Ga4NAs3 [P-43m] | vdW-DF2 | average volume per atom: 22.6 Å3/atom